Within r2SCAN meta-GGA, GeV3 in P4/mmm, No. 123 is found to have a mean net atomic charge of V from Bader analysis of 0.43 e and a mean net atomic charge of Ge from Bader analysis of -1.29 e.

Sc6PtSb2 in P-62m was studied in r2SCAN meta-GGA, where its wavelength at the reflectance minimum equals 500 nm and its reflectivity at the bottom of the spectral dip equals 35 %.

Within r2SCAN meta-GGA, Ca2Zn in C2/m (remark: metallic, and in good metals electrons carry most of the heat) is found to have a Pugh ratio (K/G) of 2.64, a longitudinal speed of sound of 3.80 km s⁻¹, a S-wave velocity VS of 1.91 km s⁻¹, an average speed of sound of 2.14 km s⁻¹, a ΘD of 201 K and a κ_min of 0.42 W m-1 K-1.

Within r2SCAN meta-GGA, TiNi6In in P4/mmm is found to have an unscreened plasma frequency of 3.03 eV, a Fermi velocity vF (rms) of 2.59 ×10⁵ m/s, a resistivity–mean free path product (ρλ) of 17.9 ×10⁻¹⁶ Ω m², a ħω_p,min of 2.72 eV, a largest principal plasma frequency of 3.17 eV and a ρλ along the most favorable axis of 17.0 ×10⁻¹⁶ Ω m².

CuGe4O12Tb2 in P-1, No. 2 was studied in r2SCAN meta-GGA, where its spacing between the uppermost valence band and the next one of like spin equals 0.15 eV.

CuNiSnY in F-43m, No. 216 was studied in r2SCAN meta-GGA, where its free-carrier plasma energy without interband screening equals 3.80 eV, its lowest plasmon energy equals 14.35 eV, its −ε1/ε2 at 633 nm equals 0.25, its solar absorptance of an opaque sample equals 46 %, its VLT (10 nm film) equals 29 % and its mean imaginary dielectric constant ε₂ due to interband transitions at wavelengths of 800 to 2500 nm equals 28.

Am2AtBr3 in P63mc, No. 186 was studied in r2SCAN+rVV10, where its absolute difference between majority- and minority-spin VBM energies equals 2.50 eV and its width of the fully spin-polarized energy window above the CBM equals 0.61 eV.

Within r2SCAN meta-GGA, Ca2IrZn2 in Immm is found to have a density of states at the Fermi level with spin-orbit coupling of 0.47 per eV per atom and a cohesive energy including spin-orbit coupling of 3.09 eV atom⁻¹.

Ga2Ni4ScTi in P-6m2, No. 187 was studied in r2SCAN meta-GGA, where its worst-axis ρ0λ equals 20.7 ×10⁻¹⁶ Ω m².

Within r2SCAN+U, FeIn2O6Ti in P1, No. 1 is found to have an electron effective mass of 0.42 mₑ.

Within r2SCAN meta-GGA, BaNi2Rh in R-3m, No. 166 is found to have an absorptive part of the interband relative permittivity at 3 eV of 11 and an absorptive part of the interband relative permittivity at 5 eV of 4.7.

GaLi4O6Pt in C2, No. 5 was studied in r2SCAN meta-GGA, where its calculated energy gap including spin-orbit interaction equals 0.00 eV.

Within r2SCAN+U+rVV10, SnVBr4 in P2/m is found to have a mean atomic volume of 29.7 Å³ per atom.

Within r2SCAN meta-GGA, BiLaPd4 in F-43m, No. 216 is found to have a wavelength at the reflectance minimum of 570 nm and a reflectivity at the bottom of the spectral dip of 49 %.

CuGaLaO5Sr in Cc, No. 9 was studied in r2SCAN meta-GGA, where its Néel temperature TN equals 213 K, its mean-field ordering temperature equals 410 K, its Curie–Weiss θ equals -262 K, its magnon bandwidth equals 437 meV, its fastest spin-wave speed equals 150 km s⁻¹ and its spin-wave velocity along the slowest direction equals 14 km s⁻¹.

Within HSE06 hybrid DFT, AgCoH6Rb2 in P-3m1, No. 164 is found to have a calculated band gap Eg of 3.56 eV.

LaPd6In6 in Immm was studied in r2SCAN meta-GGA, where its 5d-projected local density of states at the Fermi level per eV per lanthanum atom equals 0.88, its 4f-projected local density of states at the Fermi level per eV per lanthanum atom equals 0.099, its 4d-projected local density of states at the Fermi level per eV per palladium atom equals 0.45, its 5s-projected local density of states at the Fermi level per eV per indium atom equals 0.061 and its 5p-projected local density of states at the Fermi level per eV per indium atom equals 0.55.

Ba3CaO9Pt2 in C2/c, No. 15 was studied in r2SCAN meta-GGA, where its worst-axis ρ0λ equals 175 ×10⁻¹⁶ Ω m² and its spin polarization of the current equals -100 %.

FeIr2Pt in I-4m2, No. 119 was studied in r2SCAN meta-GGA, where its reflectivity at 450 nm equals 70 %, its reflectivity at 550 nm equals 68 %, its reflectivity at 633 nm equals 67 % and its reflectivity at 650 nm equals 66 %.

Within r2SCAN+rVV10 shifted to the HSE06 gap, AuNbRb2S4 in Fddd, No. 70 is found to have a n (E ∥ a, λ = 589 nm) of 2.59, a refractive index at 589 nm for light polarized along b of 2.47 and a refractive index for 589 nm light polarised parallel to the c-axis of 2.42.

VAlGe in P4/nmm was studied in r2SCAN meta-GGA, where its elastic stiffness C11 equals 173 GPa, its elastic stiffness C12 equals 122 GPa, its elastic stiffness C13 equals 72.3 GPa, its elastic stiffness C33 equals 320 GPa, its elastic stiffness C44 equals 68.8 GPa and its elastic stiffness C66 equals 90.2 GPa.

Within r2SCAN+rVV10, C21H19N3O4 in P1 is found to have a C 2p PDOS per atom integrated over occupied states of 2.7, a barycentre of the filled part of the C 2p band referenced to the valence band edge Ev of -5.04 eV, a H 1s PDOS per atom integrated over occupied states of 0.7, a barycentre of the filled part of the H 1s band referenced to the valence band edge Ev of -5.82 eV, an O 2p PDOS per atom integrated over occupied states of 4.5 and a barycentre of the filled part of the O 2p band referenced to the valence band edge Ev of -3.76 eV.

Within r2SCAN meta-GGA, Al4Ca2Pd3Pt in P-4m2, No. 115 is found to have a density of states at the Fermi level with spin-orbit coupling of 0.47 per eV per atom.

Within r2SCAN+rVV10 shifted to the HSE06 gap, I2S2V in P-1, No. 2 is found to have a refractive index n for 589 nm light polarised at 21° to the c axis of 2.72, a n (λ = 589 nm, E at 31° to b) of 2.98 and a refractive index at 589 nm for light polarized at 60° to a of 3.45.